[r2SCAN with semicore states] a-In-Ga-O (cation ratio In:Ga = 1:1), O atom (bonded to 3 In at 2.10 to 2.12 Å), undefected host, quenched structure no. 5 (remark: such values missed their lab check; a learned potential made the glass): quadrupole coupling C_Q of ¹⁷O = 4.68 MHz
[optB88-vdW//rev-vdW-DF2] CH3OH* → CH3* + OH* on Mo(110) precovered with 8.0 O atoms/nm², surface cell area 1.12 nm² (remark: not checked against measurements): reaction energy (each species adsorbed separately) = -1.18 eV
[DD-PBE0 on HSE06 geometries] α-Al2O3 (R-3c), Ga on Al's site next to interstitial Cu, charge +3, spin 1, about C1 symmetry, nucleus: Ga with 6 O at 1.85 to 2.20 Å, part of the defect, 3.78 Å from the atom with the most spin (remark: the isotropic part lacks core polarization): isotropic ⁶⁹Ga hyperfine coupling a = -3.63 MHz, axial ⁶⁹Ga hyperfine coupling b (A∥ = a + 2b) = 0.74 MHz
[r2SCAN+rVV10] F-terminated Si(110) (one F per surface Si atom), etch step F2(g) → F (on a further Si) + F (on the site's neighbour Si), with the surface's Si-Si parted (the first reaction of F2 near the Si-Si chain bond of (*Si)(*SiF)2SiF), 1.25 nm² surface cell (remark: its k-points omit Γ, so the gap may be too wide): highest occupied level of the slab (before the step, relative to vacuum) = -7.01 eV, lowest unoccupied level of the slab (before the step, relative to vacuum) = -5.02 eV
[transition-state theory with Eckart tunneling on ωB97M-V//ωB97X-D3(BJ)] gas-phase reaction Ru(C2H5)Cp(CO)2 + Si(OH)(OSiH3)3 → Ru(OSi(OSiH3)3)Cp(CO)2 + C2H6, second reactant: a molecular model of a lone silanol; surface modeled: silica (remark: not checked against measurements; a lower saddle may exist): log10 of the rate constant in cm³ molecule⁻¹ s⁻¹ (100 °C, high-pressure limit) = -33.5, log10 of the rate constant in cm³ molecule⁻¹ s⁻¹ (200 °C, high-pressure limit) = -30.1, log10 of the rate constant in cm³ molecule⁻¹ s⁻¹ (300 °C, high-pressure limit) = -27.9, log10 of the rate constant in cm³ molecule⁻¹ s⁻¹ (400 °C, high-pressure limit) = -26.3
[r2SCAN+rVV10] AlN(10-10) surface with each top-layer Al capped by one NH2 and each top-layer N by one H, band of the Al-N stretch of NH2 bonded to Al and Mo (mixed with the wag of NH2 bonded to Al; 2 modes per cell) at the reacting site after the step N-H* + MoO2Cl2 → N-MoO2Cl* + HCl, cell area 0.9 nm² (remark: the product may have lower forms; less sure, as it couples to atoms that were held): share of the named motion in the band = 40 %
[r²SCAN] BAs (F-43m), O on As's site at the B core of the 90° Shockley partial, Burgers vector 1/6⟨112⟩, line along ⟨110⟩, glide plane (111), core structure: glide set, with the double-period reconstruction, one defect per 13.5 Å of line (remark: this method missed its lab check in Si; includes the potential of a charged line, which depends on the cell): binding energy to the dislocation (positive if they attract, Fermi level 0.11 eV above the valence band) = 2.47 eV, binding energy to the dislocation (positive if they attract, Fermi level 0.54 eV above the valence band) = 2.04 eV
[r²SCAN] alpha-gallium nitride, S–Mn defect pair (S_N–Mn_Ga), charge +1, Cs symmetry, local vibrational mode: the highest of 3, in a phonon gap (remark: its lab check passed, but had no case like this): harmonic wavenumber = 406 cm-1, harmonic wavenumber (³⁴S in place of ³²S at the defect's S) = 397 cm-1